α-cristobalite SiO2(101) slab bearing 4.9 single silanols (≡Si-OH) per square nanometer of surface, band of the Si-O stretch of O bonded to Hf and Si (one mode per cell) at the reacting site after the step Hf-O-H* + Ti(OMe)4 → Hf-O-Ti(OMe)3* + MeOH (earlier: HfCl4 binds at O-H and loses Cl as HCl, then H2O replaces the grafted group's Cl with OH, releasing HCl (three times)), 1.6 nm² surface cell / r2SCAN+rVV10 (remark: such values missed their lab check in r2SCAN+rVV10; the product may have lower forms) / ω_harm 1045 cm-1 / harmonic frequency with H replaced by D 1048 cm-1
a-InGaZnO4 surface at a coverage of 6.9 OH/nm², band of the bend of OH bonded to Ga and In (the higher in wavenumber of 2 such; one mode per cell) at the reacting site after the step O-Si(SiCl3)Cl2* + H2O → O-Si(SiCl3)Cl(OH)* + HCl (earlier: Si2Cl6 binds at O-H and loses Cl as HCl; SiCl3 = trichlorosilyl), 1.2 nm² surface cell / rev-vdW-DF2 (remark: such values missed their lab check in r2SCAN+rVV10; one small patch, and a learned potential made the glass; the product may have lower forms) / ω_harm 937 cm-1
hydroxylated α-Al2O3(0001) slab bearing 15.3 bridging OH per square nanometer of surface, band of the antisymmetric C-H stretch of CH3 bonded to Si (the lower in wavenumber of 2 such; 2 modes per cell) at the reacting site after the step O-H* + O-SiMe2(NMe2)* → (O)2SiMe2* + HNMe2 (earlier: SiMe2(NMe2)2 binds at O-H and loses NMe2 as HNMe2), 1.4 nm² surface cell / rev-vdW-DF2 (remark: such values missed their lab check in r2SCAN+rVV10; the product may have lower forms) / harmonic vibrational frequency (intensity-weighted average) 2992 cm-1
MgO, pair made of substitutional Na on the Mg site and a H interstitial, charge 0, Cs symmetry, local vibrational mode: the 2nd highest of 3, a bend or wag of H across its bond to O / r2SCAN / harmonic vibrational wavenumber 1173 cm-1 / harmonic LVM frequency ω after D-for-H substitution at the defect 857 cm-1
HfZrO4 in Pc, W on Hf's site next to interstitial H, polar orthorhombic phase, Hf and Zr in alternate (001) planes, charge -2, C1 symmetry, local vibrational mode: the 2nd highest of 3 / RPBE at r2SCAN's lattice / harmonic vibrational wavenumber 1295 cm-1
otherwise hydrogen-terminated Si(110) surface, band of the bend of SiH bonded to three Si (6 modes per cell) beside the reacting site before the step SiHCl3(g) → SiHCl2* + Cl* (at two bonded surface atoms (bare Si and bare Si)), 1.3 nm² surface cell / rev-vdW-DF2 / harmonic vibrational frequency (intensity-weighted average) 601 cm-1
Ge(100)-(2×1)-H phase with all dimers doubly occupied as H–Ge–Ge–H, band of the antisymmetric Si-C stretch of CH3 bonded to Si (mixed with the rock of CH3 bonded to Si; 2 modes per cell) at the reacting site after the step Ge-H* + SiMe3(NMe2) → Ge-SiMe3* + HNMe2, 1.3 nm² surface cell / rev-vdW-DF2 (remark: the product may have lower forms) / harmonic vibrational frequency (intensity-weighted average) 676 cm-1
cubic Y2O3, pair made of substitutional Ge on the Y site and an O self-interstitial, charge +1, C1 symmetry, local vibrational mode: the only one found about its light atoms, mainly a stretch of O-O / r2SCAN (remark: its lab check passed, but had no case like this) / harmonic vibrational wavenumber 897 cm-1 / ω_harm (¹⁶O→¹⁸O at defect O) 873 cm-1 / harmonic LVM frequency (¹⁸O instead of ¹⁶O on one atom 1.47 Å away from the defect oxygen) 870 cm-1
bare (111)-oriented Rh, gain peak (mostly the antisymmetric deformation of CH3 bonded to N) in the infrared difference spectrum (after less before, reacting groups only, field normal to the surface, 20 cm-1 line width) of the step SiMe3(NMe2) → SiMe3* + NMe2*, 1.0 nm² surface cell / r2SCAN+rVV10 (remark: such values missed their lab check in r2SCAN+rVV10; the product may have lower forms) / ω_harm 1473 cm-1
a-HfO2 surface at a coverage of 6.7 OH/nm², band of the bend of OH bonded to two Hf (mixed with the antisymmetric Hf-O stretch of O bonded to two Hf; the 2nd highest in wavenumber of 4 such; 2 modes per cell) at the reacting site after the step O-H* + HfCl4 → O-HfCl3* + HCl, 1.2 nm² surface cell / r2SCAN+rVV10 (remark: such values missed their lab check in r2SCAN+rVV10; one small patch, and a learned potential made the glass; the product may have lower forms) / harmonic vibrational frequency (intensity-weighted average) 820 cm-1 / harmonic frequency with H replaced by D 619 cm-1
bare (110)-oriented Mo, band of the antisymmetric deformation of CH3 bonded to three Mo (2 modes per cell) at the reacting site after the step AlMe3 → AlMe2* + Me*, 1.1 nm² surface cell / r2SCAN+rVV10 (remark: such values missed their lab check in r2SCAN+rVV10; the product may have lower forms) / harmonic vibrational frequency (intensity-weighted average) 1310 cm-1 / harmonic frequency with H replaced by D 957 cm-1
AlN, pair made of substitutional B on the Al site and a N self-interstitial, charge -1, Cs symmetry, local vibrational mode: the 2nd highest of 3 / r2SCAN / harmonic vibrational wavenumber 983 cm-1 / harmonic LVM frequency for ¹⁰B instead of ¹¹B at the defect B site 992 cm-1 / harmonic vibrational frequency with the defect's ¹⁴N replaced by ¹⁵N 975 cm-1 / ω_harm (¹⁴N → ¹⁵N at an N 1.49 Å from the defect N) 970 cm-1